Simulation summary

Within PBEsol, Ag impurity at the bcc Mo Σ9 (114)[1-10] symmetric tilt GB (1.19 solute atoms per nm²) (remark: the same calculation in r2SCAN missed its lab check) is found to have a segregation energy from its most stable site in bulk Mo (negative if bound) (most stable site) of -1.25 eV.